DFT results

| compound | symmetry | functional | ⟨ε_2^inter⟩ (800–2500 nm) |
|---|---|---|---|
| ZrPd5Au6 | Immm | r²SCAN | 41 |
| WNi4 | I4/m | r²SCAN | 44 |
| tetragonal Ti2Pd2Au2InAl | P-4m2, tetragonal | r²SCAN | 31 |
| tetragonal Ag2RhGa | P4/mmm, tetragonal | r²SCAN | 33 |
| Sr3Al8 | Immm | r²SCAN | 22 |
| orthorhombic Dy2Al3Ge4 | Cmce, orthorhombic | r²SCAN | 42 |
| ZrRh5P | P4/mmm | r²SCAN | 40 |
| rhombohedral Ti3Nb3Sb2 | R32, rhombohedral | r²SCAN | 38 |
| monoclinic Hf5TaC4 | C2/m, monoclinic | r²SCAN | 33 |
| SrAu10Al2 | Fmmm | r²SCAN | 58 |
| rhombohedral Zr3Cu2Al7 | R-3m, rhombohedral | r²SCAN | 40 |
| orthorhombic CuP2 | Pna21, orthorhombic | r²SCAN | 22 |
| tetragonal TaPd9Sn2 | P4/mmm, tetragonal | r²SCAN | 42 |
| tetragonal YTiP | P4/nmm, tetragonal | r²SCAN | 23 |
| tetragonal ScRhGaAl4 | P4/mmm, tetragonal | r²SCAN | 19 |
| MnAu5Zn4 | P4/mmm | r²SCAN | 29 |
| YMnFeB2 | I-4m2 | r²SCAN | 31 |
| hexagonal Mg3RhAl3Si2 | P-62m, hexagonal | r²SCAN | 18 |
| orthorhombic LaZrS3 | Cmcm, orthorhombic | r²SCAN | 4.7 |
| orthorhombic YHfGa3 | Cmcm, orthorhombic | r²SCAN | 25 |
| monoclinic Ti2PdGe2 | C2/m, monoclinic | r²SCAN | 36 |
| tetragonal ZrRu3Al2 | P4/mmm, tetragonal | r²SCAN | 15 |
| monoclinic Sc2Mo3Si4 | P21/c, monoclinic | r²SCAN | 35 |
| monoclinic Li2PaCoH8 | P2/m, monoclinic | r²SCAN | 9.1 |